First-principles data

According to DFT (PBEsol), Sr<sub>6</sub>N<sub>2</sub>OF<sub>3</sub> (C2/m) has a volume of 18.2 Å³/atom.